Computed values

With PBEsol, we obtain for a (110)-oriented slab of AlAs (thickness t ≈ 8 Å) an ionisation energy of 5.40 eV.
With PBEsol, we obtain for the (11-20) surface of CdGeN2 in P3m1 (6.6 Å film) an ionisation energy of 5.19 eV.
With HSE06@PBE, we obtain for rutile-type SiO₂(001) surface (4.0 Å thick) an ionisation energy of 8.31 eV. Measurements on SiO2 (amorphous) find an ionisation energy of 9.4 eV.
With PBEsol, we obtain for CuPt-ordered In₂PAs(11-20) surface in R3m, #160 (4.2 Å thick) an ionisation energy of 5.25 eV.
With PBE+D3(BJ), we obtain for AlInO₃(11-20) surface in R3c, #161 (5.2 Å thick) an ionisation energy of 6.49 eV.
With HSE06@PBE, we obtain for an atomically thin sheet of Zn₆P₃I₂Cl (remark: doubtful) an ionisation energy of 4.47 eV.
Calculations on the (001) surface of CaMgSi in Pnma (12.4 Å film) with PBEsol yield an ionisation energy of 2.64 eV.
Calculations on the (100) surface of SnSiO4 in Pmn21 (5.9 Å film) with HSE06@PBE yield an ionisation energy of 8.90 eV.
Calculations on the (11-20) surface of KMgAs in P63mc (4.5 Å film) with revTPSS yield an ionisation energy of 2.97 eV.
Calculations on a (001) film of Rb2CaH4 (about 15 Å thick, with F for the outermost H) with HSE06 yield an ionisation energy of 4.44 eV.
With PBE, we obtain for the (10-10) surface of wurtzite AlN in P63mc (8.1 Å film) an ionisation energy of 5.62 eV. In the lab, AlN (P63mc) shows an ionisation energy of 9.5 eV (air-exposed epitaxial film, unchanged after sputter and anneal, synchrotron ARUPS).
Calculations on an atomically thin sheet of Sn₂ZrPtS₄Se₄ with LDA yield an ionisation energy of 6.09 eV.